DFT results

C vacancy (V_C) near the SiO₂/4H-SiC(112̄0) interface, 2.3 Å into the 4H-SiC from interface 1, at a site bonded to 4 Si | HISS (remark: one site in one model; the carrier is trapped on other atoms nearby; involves a charge that breaks a bond of the interface's own; the same calculation in HSE06 missed its lab check) | defect level (+2/+1) above E_V of 4H-SiC 0.28 eV | defect level (+1/0) above E_V of 4H-SiC 1.70 eV | defect level (0/-1) above E_V of 4H-SiC 2.67 eV